SRO (SrRuO3) (#8) was studied in PBEsol+U, where its electronic contribution to the dielectric constant equals 11.9, its ionic contribution to the dielectric constant equals 21.4, its n equals 3.45, its refractive index anisotropy (Δn) equals 1.739, its below-gap reflectance equals 0.303 and its electronic polarizability equals 11.8 Å³ per formula unit.

GdPS (#62) (T = 300 K) was studied in r2SCAN, where its heat-carrier mean free path (median) equals 38 nm, its v_median of heat-carrying phonons equals 2.5 km/s and its median heat-carrier lifetime equals 15 ps.

Within r2SCAN, Mo6AlGe (#200) is found to have a superconducting pairing gap of 0.22 meV, a relative spread of the superconducting gap of 39 %, a λL of 47 nm, a superconducting coherence length of 350 nm, a Sommerfeld constant γ including the electron-phonon factor (1 + λ) of 15 mJ/(K² mol of formula units) and a total density of states at EF (spin up + spin down) of 0.52 per eV per atom.

Within r2SCAN, HfRuIrIn (#216) is found to have an electron-phonon interaction constant λel-ph of 0.03, a share of the total EPC constant due to the three lowest-frequency phonon branches of 32 %, a superconducting critical temperature Tc of 0.00 K, an anisotropic superconducting transition temperature of 0.00 K, a Sommerfeld constant γ including the electron-phonon factor (1 + λ) of 1.0 mJ/(K² mol of formula units) and a total density of states at EF (spin up + spin down) of 0.10 per eV per atom.

ScInTe3 (#36) (T = 600 K) was studied in r2SCAN+rVV10, where its median velocity of phonons carrying heat along the best-conducting direction equals 1.3 km/s and its median lifetime of the phonons responsible for heat conduction along the easiest heat-flow direction equals 11 ps.

Within r2SCAN+U, cubic cesium manganese fluoride is found to have a minimum Mn–F interatomic distance of 2.17 Å and a minimum Cs–F interatomic distance of 3.06 Å.

Within r2SCAN with spin–orbit coupling, electron carriers in SrP2 (#14) (remark: The undoped crystal's own electrons and holes change the coefficient by 10 μV/K or more up to 10¹⁸ per cm³ at 900 K, and the second set's often at heavier doping and lower temperature too. Those values hang on the gap, and on giving electrons and holes the same relaxation time. r2SCAN usually makes a gap too narrow. HSE06 gives these bands a gap of 1.44 eV) is found to have a (PF/τ)_max (300 K, abs(S) ≥ 100 μV/K) of 3.7 ×10¹⁰ W/(m K² s) and a (PF/τ)_max (600 K, abs(S) ≥ 100 μV/K) of 17 ×10¹⁰ W/(m K² s).

Ruddlesden-Popper Sr3Mn2O7 was studied in r2SCAN+U, where its phonon cutoff frequency equals 780 cm-1, its highest zone-center longitudinal optical phonon frequency equals 700 cm-1, its mean vibrational frequency equals 321 cm-1, its TD derived from the average phonon frequency equals 615 K, its maximum phonon gap width Δω_max equals 7 cm-1 and its E_ZPE equals 59.6 meV per atom.

tungstenite (tungsten disulfide) (#194) (T = 600 K) was studied in r2SCAN+rVV10, where its heat-carrier mean free path (median) equals 170 nm, its v_median of heat-carrying phonons equals 2.9 km/s and its median heat-carrier lifetime equals 33 ps.

Within r2SCAN, Sr2PtSnO6 (#14) (T = 600 K) is found to have a lattice contribution to the thermal conductivity of 2.1 W/m-K, an isotopically pure lattice thermal conductivity of 2.1 W/m-K, a lattice thermal conductivity of a polycrystal with 100 nm grains of 1.9 W/m-K, a thermal diffusivity due to phonons of 0.70 mm²/s, a ρc_v of 3.04 MJ/(m³ K) and a heat-capacity-weighted anharmonic linewidth-to-frequency ratio in percent of 7.0.

Electron carriers in HfTi2Ni2Pd2As4 (#6) was studied in HSE06 with spin–orbit coupling, where its maximum power factor divided by relaxation time at 300 K equals 3.6 ×10¹⁰ W/(m K² s), its maximum power factor divided by relaxation time at 600 K equals 8.5 ×10¹⁰ W/(m K² s) and its maximum power factor divided by relaxation time at 900 K equals 7.9 ×10¹⁰ W/(m K² s).

Within r2SCAN with spin–orbit coupling, electron carriers in La2W2O9 (#2) (remark: The electrons are so heavy that they may hop rather than move in bands, which the calculation assumes) is found to have a thermoelectric power at 900 K and a carrier density of 1e+18 cm⁻³ of -743 μV K⁻¹, a thermoelectric power at 900 K and a carrier density of 1e+19 cm⁻³ of -544 μV K⁻¹, a thermoelectric power at 900 K and a carrier density of 1e+20 cm⁻³ of -345 μV K⁻¹ and a thermoelectric power at 900 K and a carrier density of 1e+21 cm⁻³ of -139 μV K⁻¹.